Calculated properties

C14 Be2V (P63/mmc), (10-10) surface, 11.3 Å film; GGA-PBEsol; density of states within about 0.2 eV of the Fermi level: 0.632 states/eV per atom
hcp Ag (P63/mmc), (11-20) surface, 4.3 Å film; BLYP (remark: doubtful); density of states within about 0.2 eV of the Fermi level: 0.224 states/eV per atom
InAlBAs3 (P3m1); WC; density of states within about 0.2 eV of the Fermi level: 0.048 states/eV per atom
CoWP (010) (Pnma, orthorhombic), 3.8 Å slab; GGA-PBEsol; density of states within about 0.2 eV of the Fermi level: 1.069 states/eV per atom
YRu2P2 (I4/mmm); AM05; density of states within about 0.2 eV of the Fermi level: 0.364 states/eV per atom
Ru2Al3 (I4/mmm, tetragonal); GGA-PBEsol; density of states within about 0.2 eV of the Fermi level: 0.272 states/eV per atom
Au5CuSn6 (C2/m), (100) surface, 13.2 Å film; r²SCAN; density of states within about 0.2 eV of the Fermi level: 0.399 states/eV per atom
HfZr2N3 (P-3m1, trigonal); r2SCAN+rVV10; density of states within about 0.2 eV of the Fermi level: 0.292 states/eV per atom
C16 Zr2Fe (101), 8.3 Å slab; GGA-PBEsol; density of states within about 0.2 eV of the Fermi level: 1.269 states/eV per atom
ScAl2P3 (P-6m2); GGA-PBEsol; density of states within about 0.2 eV of the Fermi level: 0.191 states/eV per atom
δ-NbNi3 (100), 4.2 Å slab; r²SCAN; density of states within about 0.2 eV of the Fermi level: 0.868 states/eV per atom
TiVSi4 (F222, orthorhombic); DFT-LDA; density of states within about 0.2 eV of the Fermi level: 0.316 states/eV per atom
ZnSiAsBi (R3m, rhombohedral); vdW-DF-C09; density of states within about 0.2 eV of the Fermi level: 0.038 states/eV per atom
marcasite-type CoTe2 (001), 9.8 Å slab; GGA-PBE (remark: doubtful); density of states within about 0.2 eV of the Fermi level: 0.621 states/eV per atom
CrSi2-type HfSn2 (0001), 10.3 Å slab; GGA-PBEsol; density of states within about 0.2 eV of the Fermi level: 0.682 states/eV per atom
TaWS4 (Cm), sheet, 1 layer; DFT-LDA; density of states within about 0.2 eV of the Fermi level: 0.385 states/eV per atom
3R-NbS2; DFT-LDA; density of states within about 0.2 eV of the Fermi level: 0.940 states/eV per atom; mean Fermi velocity: 2.284 10⁵ m/s
YHg (Pm-3m); optB88-vdW; density of states within about 0.2 eV of the Fermi level: 1.218 states/eV per atom; mean Fermi velocity: 3.049 10⁵ m/s
PbTi3 (0001) (P6_3/mmc, hexagonal), 4.7 Å slab; rSCAN; density of states within about 0.2 eV of the Fermi level: 1.819 states/eV per atom
β-LiAg (110) (Pm-3m, cubic), 13.4 Å slab; r²SCAN (remark: doubtful); density of states within about 0.2 eV of the Fermi level: 0.302 states/eV per atom
L10 NiFe (110) (P4/mmm, tetragonal), 8.9 Å slab; DFT-LDA; density of states within about 0.2 eV of the Fermi level: 1.018 states/eV per atom; largest spin moment on one atom: 2.875 μB
ZrTi2N3 (010) (Immm, orthorhombic), 4.4 Å slab; r²SCAN; density of states within about 0.2 eV of the Fermi level: 0.530 states/eV per atom
B1 TaC (001), 11.1 Å slab; GGA-PBE; density of states within about 0.2 eV of the Fermi level: 0.329 states/eV per atom
2H-TaS2, 2D form, layer count 1; DFT-LDA; density of states within about 0.2 eV of the Fermi level: 0.741 states/eV per atom
Li3InGa (R3m), (11-20) surface, 6.9 Å film; RPBE (remark: doubtful); density of states within about 0.2 eV of the Fermi level: 0.486 states/eV per atom
ZnO, (100) surface slab, around 11 angstroms thick, outermost zinc swapped out for copper; DFT-LDA (remark: doubtful: a missing or small moment may come from starting with too little spin, or none); density of states within about 0.2 eV of the Fermi level: 0.295 states/eV per atom
ZrSnSe4 (P2/m, monoclinic), 2D form, 2 ML; DFT-LDA; density of states within about 0.2 eV of the Fermi level: 0.252 states/eV per atom
PdPtSbI (P3m1, trigonal); r2SCAN+SOC; density of states within about 0.2 eV of the Fermi level: 0.393 states/eV per atom; mean Fermi velocity: 5.186 10⁵ m/s
NaHg2, (10-10) surface slab, around 14 angstroms thick, outermost mercury swapped out for indium; revPBE; density of states within about 0.2 eV of the Fermi level: 0.477 states/eV per atom
TiRhCoAl (110) (P4mm, tetragonal), 4.2 Å slab; GGA-PBEsol; density of states within about 0.2 eV of the Fermi level: 0.734 states/eV per atom
RhAl3 (111) (Pm-3m, cubic), 13.3 Å slab; GGA-PBEsol; density of states within about 0.2 eV of the Fermi level: 0.288 states/eV per atom
NbSi2, (0001) surface slab, around 9 angstroms thick, outermost niobium swapped out for chromium; GGA-PBE; density of states within about 0.2 eV of the Fermi level: 0.630 states/eV per atom; spin polarisation near the Fermi level: -27.98 %; largest spin moment on one atom: 2.340 μB